First-principles data

- low-density non-crystalline InGaZnO4 (mass density 4.75 g/cm³), O atom (bonded to 1 In, 1 Ga and 1 Zn; to 2 In, 1 Ga and 1 Zn without the defect; 2.37 Å from the defect) at interstitial H (charge -1; as a hydroxyl; nearest metals In at 2.5 Å, Zn at 2.5 Å, In at 2.8 Å, Ga at 2.9 Å and In at 3.0 Å): r²SCAN (remark: such values missed their lab check; a learned potential made the glass; metals trap two of the electrons, and in HSE06 such forms are almost never as stable as charge +1) ¹⁷O quadrupole coupling C_Q (eQV_zz/h) 5.15 MHz, electric field gradient asymmetry parameter 0.42
- amorphous In-Ga-Zn oxide (In:Ga:Zn = 2:1:1), O atom (bonded to 4 In; 3.39 Å from the defect) at interstitial H (charge +1; as a hydroxyl; nearest metals In at 2.5 Å, Ga at 2.7 Å, In at 2.7 Å, In at 2.8 Å and In at 3.1 Å): LAK on r2SCAN geometries (remark: such values missed their lab check; a learned potential made the glass) ¹⁷O quadrupole coupling C_Q (eQV_zz/h) 2.84 MHz
- amorphous In-Ga-Zn oxide (In:Ga:Zn = 1:2:1), O atom (bonded to 2 Ga and 2 Zn; 3.03 Å from the defect) at an O vacancy (charge 0; the missing O was bonded to 3 Ga; nearest metals Ga at 1.6 Å, Ga at 1.6 Å, Ga at 2.4 Å, Ga at 3.2 Å and Zn at 3.4 Å): r²SCAN (remark: such values missed their lab check; a learned potential made the glass) ¹⁷O quadrupole coupling C_Q (eQV_zz/h) 2.87 MHz, electric field gradient asymmetry parameter 0.24